First-principles data

| Formula | Symmetry | System | Functional | Remark | Result |
|---|---|---|---|---|---|
| ordered Hf0.5Zr0.5O2 | Pc | tantalum dopant on a hafnium site (Ta_{Hf}), total spin moment of 1 μB in the -2 charge state and 0 μB in the -3 charge state | r2SCAN meta-GGA | one charge is never the lowest (negative U); a lower electronic state was found; such energies were too low in their lab check | vertical absorption energy for exciting an electron from the defect at charge -3 to the conduction band 1.24 eV |
| 4H-SiC | - | complex formed by a silicon-site vacancy and an arsenic dopant on a silicon site (V_{Si}–As_{Si}), Si h site and Si k site, spin polarization 1 μB at q=-2, 0 μB at q=-3, metastable atomic arrangement at q=-2 | r2SCAN meta-GGA | such energies were too low in their lab check | vertical absorption energy for exciting an electron from the defect at charge -3 to the conduction band 0.51 eV; vertical PL energy, valence band hole captured by the defect at q = -3 2.10 eV |
| β-Ga2O3 | C2/m | S on O's site next to a vacancy of Ga, on the Ga site with 4 O neighbours at a mean 1.84 Å and the O site with 3 Ga neighbours at a mean 1.87 Å, net spin 0 μB at charge +1 and 1 μB at charge 0 | HSE06 hybrid DFT | one charge is never the lowest (negative U); the same atoms are lower as another defect; it has rearranged away from the named sites; such energies were too low in their lab check | vertical absorption energy for exciting an electron from the defect at charge 0 to the conduction band 3.13 eV |
| A-type La2O3 | - | silicon dopant on a lanthanum site (Si_{La}), overall spin moment 1 μB when the defect charge is 0, 0 μB when it is -1, metastable arrangement when it is -1 | r2SCAN meta-GGA | one charge is never the lowest (negative U); depends on the cell's size; such energies were too low in their lab check | vertical absorption energy for exciting an electron from the defect at charge -1 to the conduction band 0.74 eV |